When Ti(N(CH3)2)4 + SiH(CH3)3 → TiH(N(CH3)2)3 + Si(CH3)3(N(CH3)2) (gas phase) is calculated with ωB97X-D3(BJ), the length of the reacting Ti–N bond in the first reactant is 1.90 angstrom, the MBO of the reacting Ti–N bond in reactant 1 is 0.96, the Hirshfeld atomic charge on titanium in reactant 1 is 0.51 e, the second reactant's reacting Si–H bond length is 1.49 angstrom, the Si-H Mayer BO (reacting bond, reactant 2) is 0.94 and the Hirshfeld atomic charge q(Si) in the second reactant is 0.36 e.
When the second transition state in the aqueous cleavage of the Ti-N bond of Ti(OH)3-NHTi(OH)3 (a cluster model of the oxidised surface of a nitride of Ti) by HO2⁻ (keeping its O-O bond) (3 further explicit waters, etchant at 1 mol/L, a path on which the metal first binds the new group; at this point: H transfer) is calculated with B3LYP-D4/C-PCM, the Ti(central)–N(leaving) bond length is 2.116 angstrom and the imaginary frequency magnitude is 412 cm^-1.